r2SCAN meta-GGA gives tetragonal Mn3NiAs [P-4m2, #115] a cell volume per atom of 18.5 Å³/atom.
TPSSh gives cubic Sr3PCl3 [Pm-3m, #221] (in the unit cell of Ca3PCl3) a calculated VBM–CBM gap of 1.77 eV.
DFT (PBEsol) gives cubic ScIrFeGa [F-43m, #216] a B0 of 184 GPa.
PET-OMat-S (machine-learned potential) predicts that hexagonal BaNiZn [P-6m2, #187] has a ΔHf of -0.10 eV per atom.